At the DFT-r2SCAN level, a Sc2CoRhGe2(100) slab in P21/m shows a surface energy of 1.8 J/m². According to r2SCAN+rVV10, a RhAsSe(201) slab in P213 has a surface energy of 1.6 J/m². According to DFT-r2SCAN, the (010) surface of CaAcGe3 in Cmcm has a surface energy of 0.5 J/m². According to DFT-r2SCAN, the (041) surface of SnIrBr5 in C2/m (remark: perhaps lowered by a distortion) has a surface energy of 0.0 J/m². According to DFT-r2SCAN, a Zr2Cu2As3(0001) slab in R-3m has a surface energy of 0.5 J/m². According to DFT-r2SCAN, a LiTiTa3N5(101) slab in C2/m has a surface energy of 2.2 J/m². According to DFT-r2SCAN, a Hg4Zr8N7(0001) slab in P-3m1 has a surface energy of 0.4 J/m². At the DFT-r2SCAN level, a Zn2Sc3In5Sn2O18(110) slab in P-1 (remark: perhaps lowered by a distortion) shows a surface energy of 1.2 J/m².